Q: What does PBE+D3(BJ) give for Bi3SbSeTe5 (space group #6) (remark: doubtful: the gap is so narrow that the bands may be inverted)?
A: The me* is 0.13 mₑ.

Q: What does GLLB-SC give for BaTeSe (space group #69) (-1% biaxial strain in the (010) plane)?
A: The calculated bandgap is 1.20 eV.